compound & symmetry & case & functional & remark & result \\
\hline
La_i in amorphous TiO$_2$ & - & in charge state +3, E$_F$ = (E$_{VBM}$ + E$_{CBM}$)/2, averaged over the most favourable site per cell & r²SCAN & not checked against measurements; a learned potential made the glass & formation energy with μ_La = E(bulk La) -9.30 eV; incorporation energy relative to an isolated La atom -13.23 eV \\
GaP & F-43m & Mg on Ga's site at the antiphase boundary on (110), after sliding sideways from the ideal structure, charge -1 & HSE06 on r2SCAN geometries (VASP) & not checked against measurements; the reference site may not be converged & E$_{seg}$ at the site nearest the fault plane, negative for binding 0.629 eV; minimum segregation energy among sites near the fault, negative if attractive -0.147 eV \\
one rhodium atom on free-standing monolayer 1H-MoS$_2$ with oxygen in place of one sulfur of the upper face & - & - & rev-vdW-DF2 on r2SCAN+rVV10 geometries & the same calculation in r2SCAN+rVV10 missed its lab check & depth of the deepest binding site below the free-atom energy (positive if bound) 3.30 eV; transition-state energy relative to the isolated atom, for passage through the sheet 0.40 eV; relative energy of the deepest site (zero: adatom on pristine sheet) -0.02 eV; E$_{TS}$ for penetration vs. adatom on the pristine sheet 3.68 eV \\
Ti(NH)F$_4$* → Ti(NH)F$_3$* + F* on N/Ti-terminated TiN(100) & - & - & harmonic transition-state theory on r2SCAN+rVV10//rev-vdW-DF2 & the same calculation in rev-vdW-DF2 missed its lab check on barriers & log10 of the rate constant of the forward reaction in s⁻¹ at 200 °C -1.3; log10 of the rate constant of the forward reaction in s⁻¹ at 300 °C 1.2; log10 of the rate constant of the forward reaction in s⁻¹ at 400 °C 2.9; log10 of the reverse rate coefficient in s⁻¹ per surface site at 300 °C, for unit coverages of the reacting species 1.4 \\
Ti(N(CH3)2)Cl adsorbed on Al-terminated γ-TiAl(110) & - & - & r2SCAN+rVV10//rev-vdW-DF2 & the same calculation in rev-vdW-DF2 missed its lab check; the energy of spin polarization is rev-vdW-DF2's; the slab's lower magnetic state isn't used & reaction energy of formation from solid titanium and the gases CH$_4$, NH$_3$, HCl and H$_2$ -1.38 eV \\
HfO$_2$ on In$_3$GaZn$_2$O$_8$ (both amorphous) & - & O atom (bonded to 1 In at 2.05 Å and 2 Hf at 2.06 to 2.16 Å; 0.3 Å into the amorphous In3GaZn2O8 from the interface) in a stack & r2SCAN ΔSCF on HSE06 geometries & atoms' shifts narrowly missed their lab check; one small model of the interface & ΔE$_B$(O 1s) referenced to the average line position inside the a-In$_3$GaZn$_2$O$_8$ layer -0.53 eV \\
reaction WO(OH)* + H* → WO* + H$_2$O* on Si-terminated tetragonal WSi$_2$(112) & - & - & harmonic transition-state theory on r2SCAN+rVV10//rev-vdW-DF2 & the same calculation in rev-vdW-DF2 missed its lab check on barriers; the saddle is only one stage's, and another may be higher; DFT didn't follow the whole path & log10 of the forward rate constant in s⁻¹ at 200 °C, per site at unit coverages -7.8; log10 of the forward rate constant in s⁻¹ at 300 °C, per site at unit coverages -4.3; log10 of the forward rate constant in s⁻¹ at 400 °C, per site at unit coverages -1.8; log10 of the reverse rate coefficient in s⁻¹ per surface site at 300 °C, for unit coverages of the reacting species 8.4 \\
oxygen-deficient antipolar Pbca HfO$_2$ with cation fractions of 6.25% Al and 6.25% Sc compensated by vacancies at 3.12% of the oxygen positions & - & σ = 0, single SQS configuration, Hf$_{28}$Al$_2$Sc$_2$O$_{62}$ & r2SCAN+rVV10 & not checked against measurements & energy above the polar orthorhombic phase (Pca2_1) -8.3 meV per formula unit \\
perovskite (SrTiO$_3$)_4 containing 1 substitutional Ba at Sr positions & - & (001)-oriented film under +3% biaxial strain, space group Pm, pseudocubic axes with a ≤ b & DFT-LDA & not checked against measurements; for one orientation of the dopants & unit-cell dimension a 3.996 Å; lattice parameter b 3.996 Å; unit cell parameter c 3.797 Å; V per formula unit 60.62 Å^3; mean metal–anion–metal bridging angle between octahedra 169.5 degrees \\
monoclinic zirconia & - & $\mathrm{Cr_{i}}$ & r²SCAN & this charge state isn't settled & nearest-neighbour Cr–O distance, charge state -1 2.01 Å \\
wz-AlN:Zn,Zr with 8.33% Zn and 8.33% Zr as percentages of all cation sites & - & stress-free, Al$_{40}$Zn$_4$Zr$_4$N$_{48}$ SQS supercell, one configuration, monodomain & GGA-PBEsol & not checked against measurements & elastic stiffness constant C$_{11}$ 335 GPa; elastic stiffness constant C$_{12}$ 140 GPa; elastic stiffness constant C$_{13}$ 115 GPa; elastic stiffness constant C$_{33}$ 296 GPa; elastic stiffness constant C$_{44}$ 96 GPa \\
Mo(110) surface with a 1/2 ML (2×1) oxygen overlayer in threefold sites & - & surface Mo atom (bonded to O and 10 Mo, and to O of the adsorbate; 1.1 Å below the adsorbate-free surface's top heavy atom) beside intact adsorbed EtCOOH, adsorbate coverage of 0.89 per nm² & RPBE ΔSCF on r2SCAN+rVV10 geometries & its lab check passed, but had no case like this & Fermi-referenced Mo 3d5/2 XPS binding energy calibrated to a single measured peak 228.15 eV; Mo 3d5/2 CLS relative to the substrate component 0.25 eV \\
InGaZnO$_4$ (amorphous, low density, 5.53 g/cm³) & - & O atom (bonded to 2 In and 1 Zn at 1.96 to 2.07 Å), quenched structure 7, no defects & r2SCAN with semicore states & such values missed their lab check; a learned potential made the glass & ¹⁷O C_Q -3.44 MHz \\
Al in place of one Ir atom 3.5 Å below the Si-terminated IrSi(011) surface & - & axes b < a < c & r2SCAN+rVV10 on rescaled rev-vdW-DF2 geometries & the same calculation in rev-vdW-DF2 missed its lab check on pure metals; a whole plane shifted sideways, so it may depend on the slab's size & ΔE$_{sub}$ (Al from Al(s), Ir to Ir(s)) 0.33 eV \\
clean Ir(111) & - & C atom (in C6H18HfN3; bonded to 3 H and N; C-N 1.45 Å) of the adsorbed product of the step Hf(NMe2)4 → Hf(NMe2)3* + NMe2*, adsorbate coverage of 0.98 per nm² & r2SCAN ΔSCF on r2SCAN+rVV10 geometries & its lab check passed, but had no case like this; the product may have lower forms; the hole is probably overscreened in this small cell & Fermi-referenced C 1s XPS binding energy calibrated to a single measured peak 285.64 eV \\
Pb2ZrTiO6 & R3m & Ru on Ti's site & DD-RSH-CAM & - & nearest-neighbour Ru–O distance, charge state +3 1.88 Å; ruthenium displacement from the lattice site in the +3 charge state 0.20 Å; nearest-neighbour Ru–O distance, charge state +2 1.86 Å; ruthenium displacement from the lattice site in the +2 charge state 0.20 Å; nearest-neighbour Ru–O distance, charge state +1 1.89 Å; ruthenium displacement from the lattice site in the +1 charge state 0.11 Å \\
gas-phase reaction LaCl → La + Cl & - & - & ωB97M-V//PBE0-D3(BJ) & not checked against measurements; spin-contaminated; a ground state's spin is unsure; spin-orbit coupling is treated only roughly & bond dissociation energy at 298 K (as an enthalpy) 504.1 kJ/mol; ΔG$_r$ at 298 K and 1 bar 477 kJ/mol; ΔG$_r$ at 500 K and 1 bar 458 kJ/mol; ΔG$_r$ at 700 K and 1 bar 439 kJ/mol \\
α-cristobalite SiO2(101) with 4.9 single silanols per nm² & - & C atom (in C9H22N3, which has no bond to the surface; bonded to 3 H and C; one of 4 alike) of reacted N,N'-diisopropyl-N'',N''-dimethylguanidine (turned into C9H22N3 (with H from the slab, with no bond to the surface)), coverage 0.61 per nm² & HSE06 ΔSCF on r2SCAN+rVV10 geometries & not checked against measurements; other products may be lower & core-level C 1s binding-energy shift (relative to C bonded to 3 H and C in gaseous Hguan, 1.52 Å from its heavy neighbour) 0.97 eV \\
3 H added to a Ga vacancy near the interface of a-HfO$_2$ deposited on a-InGa$_3$Zn$_2$O$_8$ & - & depth in a-InGa$_3$Zn$_2$O$_8$ = 3.0 Å, relative to interface 1 & HISS & one site in one model; includes a wider rearrangement of the stack; not checked against measurements & total detachment energy of 3 H to free atoms at unchanged charge state 0 12.42 eV; total binding energy with respect to 3 isolated H atoms (positive = stable), Fermi level at the middle of the a-InGa$_3$Zn$_2$O$_8$ band gap 13.03 eV; passivation energy gain relative to 3 free H atoms (positive = bound), for the Fermi level at E$_C$ in a-InGa$_3$Zn$_2$O$_8$ 9.03 eV \\
the gas-phase ion-pair formation e⁻ + GeH3F → GeH2F⁺ + H⁻ + e⁻ & - & - & ωB97M-V//ωB97X-D3(BJ) & not checked against measurements & thermochemical threshold at 0 K 10.98 eV \\
splitting of Al(CH$_3$)$_3$I* into Al(CH$_3$)$_2$I* + CH$_3$* on the mixed aluminum/scandium-terminated Al$_3$Sc(111) surface & - & - & harmonic transition-state theory on r2SCAN+rVV10//rev-vdW-DF2 & the same calculation in rev-vdW-DF2 missed its lab check on barriers; an adsorbate has partly split; no saddle, as the path falls straight to the products & log10 of the rate constant of the forward reaction in s⁻¹ at 200 °C 7.1; log10 of the rate constant of the forward reaction in s⁻¹ at 300 °C 7.9; log10 of the rate constant of the forward reaction in s⁻¹ at 400 °C 8.5 \\
a 3-atom Pt cluster on graphene & - & unreacted with the surface & GGA-PBEsol & the same calculation in r2SCAN+rVV10 missed its lab check & energy of the heaped or upright form less the flat-lying form -1.14 eV \\
a-InGaZnO (In:Ga:Zn = 1:3:6) & - & Ga atom (neighbours O at 1.82, 1.82 and 1.86 Å; nearest metal Ga at 2.63 Å; 2.13 Å from the defect) at an O vacancy (charge +1; the missing O was bonded to 2 Ga and 1 Zn; nearest metals Ga at 1.1 Å, Ga at 2.1 Å, Zn at 2.4 Å, Zn at 3.1 Å and Zn at 3.6 Å) & HSE06 on r2SCAN geometries & a learned potential made the glass; this form is never the stable one in HSE06 & N$_s$↑ − N$_s$↓ in the atom's PAW sphere 0.041 electrons; n$_p$↑ − n$_p$↓ within the atomic PAW sphere 0.092 electrons; d contribution to the atomic spin moment inside the PAW sphere 0.020 electrons \\
wurtzite AlN containing 33.3 at.% lutetium relative to total cations & - & (0001) film, +3% biaxial strain, one Al$_{32}$Lu$_{16}$N$_{48}$ SQS & r2SCAN+rVV10 & - & Al effective coordination number 3.9; average length of bonds to Al 1.938 Å; Lu effective coordination number 4.2; average length of bonds to Lu 2.201 Å; N effective coordination number 3.6; average length of bonds to N 1.987 Å \\